Q: What does ωB97M-V/SMD//B3LYP-D4 with no outer waters give for [P(OH)4]+ in aqueous media (tetrahedrally coordinated, S = 0 state)?
A: The intrinsic atomic orbital charge on P is 2.37 e, the mean intrinsic atomic orbital charge per hydroxide ligand is -0.34 e and the intrinsic atomic orbital charge on the most positive H is 0.471 e.

Q: What does B3LYP-D4/C-PCM with no outer waters give for the [Fe(H2O)6]³⁺ complex in water (oct., spin mult. 6)?
A: The highest harmonic wavenumber is 3788 cm-1.

Task: estimate the LAK + Landauer transport result for the C11b MoSi2(110) / 4 atomic planes of bcc Ta(110) / C11b MoSi2(110) junction (stacking sequence from the bottom, 3:7:3 surface-cell match, coherency strain at most 2.1%, relative azimuthal rotation of close-packed rows between neighbours 6° then 6°) (remark: the same calculation in r2SCAN missed its lab check on sharp joins of pure metals; an idealized interface; sensitive to the cell, as the crystal has few channels).
Answer: specific resistance 11.4 fΩ m², mean electron reflection probability 54.5 % and Landauer conductance per area 0.04759 ×10¹⁵ S/m²

Task: estimate the optB86b-vdW on r2SCAN geometries result for cobalt on the niobium site (Co_Nb) in niobium diboride (space group P6/mmm, #191) (remark: not checked against measurements).
Answer: solution energy (against bulk Co and bulk Nb) 1.83 eV

Task: estimate the transition-state theory on rev-vdW-DF2//r2SCAN+rVV10 result for the etch step CH2F2(g) → CH2 (on 1 N) + 2 F (each on 1 Al) (CH2F2 breaking its C-F bond) on uncovered AlN (10-10) crystal face (0.93 nm² supercell) (remark: not checked against measurements).
Answer: log10 of the rate of crossing the barrier in s⁻¹ (from the gas at 1 Torr, per free site, 250 °C) 2.1, log10 of the rate of crossing the barrier in s⁻¹ (from the gas at 1 Torr, per free site, 600 °C) 2.1, log10 of the rate constant of crossing the barrier in s⁻¹ (from the adsorbed state, 25 °C) 0.9, log10 of the rate constant of crossing the barrier in s⁻¹ (from the adsorbed state, 250 °C) 6.0 and log10 of the rate constant of crossing the barrier in s⁻¹ (from the adsorbed state, 600 °C) 8.8

Q: What does r²SCAN give for an O vacancy with added 2 F near the interface of amorphous Al2O3 on amorphous InGaZnO4 (2.4 Å into the amorphous InGaZnO4 from interface 1) (remark: one site in one model; a nearby site is lower; a lower state of another sort isn't counted; a lower structure may be missing; includes a wider rearrangement of the stack; not checked against measurements)?
A: The binding energy (positive if bound) relative to 2 separate atoms of interstitial F 6.3 Å into the amorphous InGaZnO4 (Fermi level at the CBM of amorphous InGaZnO4) is 2.46 eV.

Q: What does DD-RSH-CAM give for tantalum in an interstitial position (Ta_i) in c-boron monoarsenide?
A: The distance from the Ta atom to its nearest neighbour, B (charge +2) is 2.10 Å and the distance from the Ta atom to its nearest neighbour, B (charge -1) is 2.13 Å.

Task: estimate the r2SCAN+rVV10 result for the reaction PH3(g) → PH2* + H* (dissociative adsorption; PH2 goes to the Ga atom and H to the As atom) at two top atoms that surface each other across a trough (bare Ga and bare As) on clean GaAs(110) (1.35 nm² cell).
Answer: P-Ga distance at the transition state (a bond that the reaction forms) 2.38 Å, H-As distance at the transition state (a bond that the reaction forms) 1.66 Å, P-H distance at the transition state (a bond that the reaction breaks) 1.98 Å and lower bound on the transition state's imaginary frequency 389 cm-1

Q: What does LAK on r2SCAN geometries give for an O atom (bonded to 3 In and 1 Zn at 2.04 to 2.33 Å) in amorphous ternary oxide containing indium and zinc in a mole ratio of 1 to 2 (quenched sample no. 2, free of defects) (remark: such values missed their lab check; a learned potential made the glass)?
A: The quadrupole coupling C_Q of ¹⁷O is -0.76 MHz.

Q: What does r2SCAN+rVV10 give for a freestanding (100)-oriented cubic Fm-3m HfO2 thin film with a thickness of 5 cation layers (no adsorbates, symmetry imposed) (remark: this method missed its lab check; keeps its phase only while its symmetry is held)?
A: The change from the bulk in the spacing between cation layers 1 and 2 (counted from the surface, mean of both faces) is 2.9 % and the change from the bulk in the spacing between cation layers 2 and 3 (counted from the surface, mean of both faces) is 0.8 %.

Q: What does rev-vdW-DF2//r2SCAN+rVV10 give for the etch reaction Cu(s) + HI(g) + PMe3(g) → CuI(PMe3)(g) + 0.5 H2(g) of bulk Cu (space group Fm-3m) (remark: only r2SCAN+rVV10 has a lab check's verdict)?
A: The overall reaction energy per atom removed is -0.54 eV.

Task: estimate the PBEsol on r2SCAN+rVV10 geometries result for an isolated slab with 6 metal-atom layers built from bulk ferroelectric Pca21 Hf0.5Zr0.5O2 in the (110) orientation (polar axis along c, alternating Hf and Zr planes, clean surfaces) (remark: not checked against measurements).
Answer: surface energy (mean of both faces) 1.57 J/m2, energy relative to the bulk monoclinic (P21/c) phase 658.6 meV per cation, energy of the crystal that it was cut from relative to the bulk monoclinic (P21/c) phase 55.8 meV per cation and magnitude of the difference between its faces' vacuum levels 0.00 eV

Q: What does r²SCAN give for hydrogen interstitial (H_i) in amorphous In-Zn oxide with In:Zn = 1:1 (+1 charge, hydroxyl H on an O linked to Zn at 2.00, 2.04 Å and In at 2.35 Å, next O at 1.99 Å from H) (remark: a learned potential made the glass; this method's wavenumbers just missed their lab check)?
A: The harmonic O-H stretch wavenumber is 3536 cm-1, the O-H bond length is 0.975 Å and the Bader charge of H is 0.58 e.

Q: What does PBEsol ΔSCF on r2SCAN+rVV10 geometries give for a surface Ni atom (bonded to 6 Al and 4 Ni, and to C of the adsorbate; level with the adsorbate-free surface's top heavy atom) beside intact adsorbed hexafluoroacetylacetone (enol) on NiAl(110) (clean surface) (surface concentration Γ = 1.08 nm⁻²) (remark: its lab check passed, but had no case like this)?
A: The core-level Ni 2p3/2 binding energy (from the Fermi level, calibrated to one measured line) is 852.91 eV and the core-level Ni 2p3/2 binding-energy shift (relative to the substrate's own line) is 0.04 eV.

Task: estimate the B2GP-PLYP-D3(BJ)//ωB97X-D3(BJ) result for the gas-phase dissociative ionization e⁻ + ScCp2 → ScCp⁺ + Cp + 2 e⁻ (remark: not checked against measurements).
Answer: thermochemical threshold energy at 0 K 10.11 eV

Q: What does PBEsol + Boltzmann transport with a constant mean free path give for PtHg4 (space group Im-3m, #229) (cell and coordinates from the r²SCAN meta-GGA) (remark: not checked against measurements)?
A: The transverse orbital magnetoresistance Δρ/ρ (averaged over three axes, with field times mean free path at 100 T nm) is 2.4 %, the transverse orbital magnetoresistance Δρ/ρ (averaged over three axes, with field times mean free path at 1000 T nm) is 110 %, the longitudinal orbital magnetoresistance Δρ/ρ (averaged over three axes, with field times mean free path at 100 T nm) is 1.4 % and the longitudinal orbital magnetoresistance Δρ/ρ (averaged over three axes, with field times mean free path at 1000 T nm) is 25 %.

Task: estimate the PBEsol result for the band of the antisymmetric Si-C stretch of CH3 bonded to Si (mixed with the skeletal bend at Si bonded to two C, Cl and O; rock of CH3 bonded to Si; one mode per cell) at the reacting site after the step O-H* + SiMe3Cl → O-SiMe2Cl* + CH4 on amorphous SiO2 with 4.1 OH/nm² (1.5 nm² supercell) (remark: not checked against measurements; one small patch, and a learned potential made the glass; the product may have lower forms; rough, from few k-points).
Answer: infrared intensity (per cell, summed over both in-plane directions) 140 km/mol

Task: estimate the PBEsol result for migration of the As_Si–Va_Si pair in elemental silicon-I (path: the lowest for long-range travel, charge -1) (remark: a change of spin could lower the barrier).
Answer: migration barrier 0.93 eV

Task: estimate the r2SCAN + T-matrix and Boltzmann transport result for yttrium on the carbon site (Y_C) in 4H-carborundum (space group P63mc, #186) (4H polytype, Y displaced from the quasi-cubic C site into a vacancy-interstitial-like configuration, q = +3, defect density 1e20 cm^-3, without phonon-carrier scattering) (remark: this method missed its lab check on dopants that give free carriers; the defect's scattering is probably a little low).
Answer: mean phonon-defect scattering rate from the force-constant change alone (2 THz) 0.48 ns⁻¹, mean phonon-defect scattering rate from the force-constant change alone (3 THz) 2.8 ns⁻¹, mean phonon-defect scattering rate from the force-constant change alone (4 THz) 11 ns⁻¹, mean phonon-defect scattering rate from the force-constant change alone (6 THz) 180 ns⁻¹, mean phonon-defect scattering rate from the force-constant change alone (8 THz) 260 ns⁻¹ and mean phonon-defect scattering rate from the force-constant change alone (12 THz) 250 ns⁻¹

Q: What does RPBE//rev-vdW-DF2 give for the reaction AlH(CH3)F* → AlHF* + CH3* on Al-terminated RuAl(100)?
A: The activation barrier from the adsorbed reactant is 1.39 eV and the energy of the transition state relative to the gas-phase reactant is -0.38 eV.

Task: estimate the ωB97X-D3(BJ) result for the gas-phase reaction Si(CH3)3(NHSi(CH3)3) + Si(OH)(NH2)3 → Si(CH3)3(OSi(NH2)3) + Si(CH3)3(NH2) (second reactant: a molecular model of a silanol on nitride; surface modeled: silicon nitride).
Answer: Si-N distance (reacting bond in the first reactant) 1.73 Å, Si-N Mayer bond order (reacting bond in the first reactant) 1.08, Hirshfeld charge on the Si at the reaction site in the first reactant 0.42 e, H-O distance (reacting bond in the second reactant) 0.96 Å and H-O Mayer bond order (reacting bond in the second reactant) 0.94

Task: estimate the HSE06 on r2SCAN geometries result for an In atom (neighbours O at 2.04, 2.13, 2.13, 2.15 and 2.16 Å; nearest metal Ga at 3.01 Å; 4.63 Å from the defect) at an O vacancy (charge +1; the missing O was bonded to 3 Ga; nearest metals Ga at 1.8 Å, Ga at 2.0 Å, Ga at 2.2 Å, In at 3.3 Å and Ga at 3.4 Å) in amorphous ternary oxide containing indium and gallium in a mole ratio of 1 to 2 (remark: not checked against measurements; a learned potential made the glass; this method's Ga and In couplings were 30 to 70% too small in two measured radicals; the isotropic part lacks core polarization; this form is never the stable one in HSE06).
Answer: isotropic ¹¹⁵In hyperfine coupling 67.8 MHz, principal ¹¹⁵In hyperfine value (smallest in size) 65.4 MHz, principal ¹¹⁵In hyperfine value (middle in size) 65.6 MHz and principal ¹¹⁵In hyperfine value (largest in size) 72.5 MHz

Task: estimate the a collision-limit estimate on r2SCAN-D4//PBE0-D3(BJ) result for the gas-phase reaction GeCl(NMe2)3 → GeCl(NMe2)2 + NMe2 (remark: not checked against measurements).
Answer: log10 of an upper bound on the high-pressure rate constant in s⁻¹ (200 °C) -8.0, log10 of an upper bound on the high-pressure rate constant in s⁻¹ (300 °C) -3.1 and log10 of an upper bound on the high-pressure rate constant in s⁻¹ (400 °C) 0.4

Task: estimate the optB88-vdW//rev-vdW-DF2 result for CH3NH(ads) → CH3N(ads) + H(ads) on the Rh(111) surface (remark: not checked against measurements).
Answer: reaction energy (each species adsorbed separately) -0.45 eV

Task: estimate the r²SCAN result for an O vacancy in amorphous In-Ga-Zn oxide (In:Ga:Zn = 3:1:2) (Fermi level at the conduction band minimum, against ½O2) (remark: a learned potential made the glass; not checked against measurements).
Answer: standard deviation over samples of the formation energy at the most stable site (charge +2) 0.25 eV and standard deviation over samples of the formation energy at the most stable site (charge 0) 0.25 eV

Q: What does ωB97M-V//ωB97X-D3(BJ) give for the Cl-loss channel forming MoCl5⁻ in DEA to gaseous MoCl6 (remark: not checked against measurements; far from the other functionals)?
A: The thermochemical threshold energy at 0 K is -3.47 eV.

Task: estimate the r²SCAN result for interstitial H in a-InGaZnO4 at a reduced density of 4.75 g/cm³ (in charge state +1, bonded as H–O(Ga)2 with O–Ga distances 1.91, 1.94 Å, next O 2.77 Å from H) (remark: a learned potential made the glass; this method's wavenumbers just missed their lab check).
Answer: harmonic O-H stretch wavenumber 3804 cm-1, O-H bond length 0.963 Å and Bader charge of H 0.61 e

Task: estimate the harmonic transition-state theory on r2SCAN+rVV10//rev-vdW-DF2 result for the reaction CoCp(CO)* → Co(Cp)* + CO* on Co/Si-terminated CoSi(100) (remark: the same calculation in rev-vdW-DF2 missed its lab check on barriers; the slab's lower magnetic state isn't used).
Answer: log10 of the forward rate constant in s⁻¹ (200 °C) 9.5, log10 of the forward rate constant in s⁻¹ (300 °C) 10.0, log10 of the forward rate constant in s⁻¹ (400 °C) 10.4 and log10 of the backward rate constant in s⁻¹ (300 °C, per site at unit coverages) 3.5

Q: What does scalar-relativistic r2SCAN give for an isolated Li⁰–Ba⁰ atom pair (pair potential normalized to the Coulomb repulsion of the bare nuclei, lowest electronic state obtained) (remark: not checked against measurements)?
A: The screening function (0.1 Å apart) is 0.459, the screening function (0.125 Å apart) is 0.397, the screening function (0.15 Å apart) is 0.349, the screening function (0.2 Å apart) is 0.274, the screening function (0.25 Å apart) is 0.216 and the screening function (0.3 Å apart) is 0.172.

Task: estimate the optB88-vdW//rev-vdW-DF2 result for the reaction Ru(CH2CHCHCH2)(PhEt)* + O* → Ru(CH2CHCHCH)(PhEt)* + OH* on Ru(10-15) (PhEt: ethylbenzene) (remark: the same calculation in rev-vdW-DF2 missed its lab check; a lower path, on which other bonds change too, may exist; a much lower path may exist; further bonds break past the saddle).
Answer: activation barrier from the separately adsorbed reactants 2.27 eV

Q: What does PBEsol on r2SCAN geometries give for Al_i in amorphous AlN (Fermi level at the middle of the band gap) (remark: not checked against measurements; a learned potential made the glass)?
A: The most stable charge state is 3 e.

Q: What does PBE0-D3(BJ)/SMD//B3LYP-D4 with no outer waters give for the aqueous conversion of [Ce(NH2OH)(H2O)7]³⁺ (dodecahedral, doublet, ligand bound by 1 O on N, protonated at amine N) to [Ce(NH2OH)(H2O)8]³⁺ (capped square antiprismatic, doublet, ligand bound by 1 O on N, protonated at amine N) (balanced by liquid water; ligand, in any protonation state: hydroxylamine) (remark: not checked against measurements)?
A: The standard Gibbs energy change at 25 °C is 2.4 kJ/mol.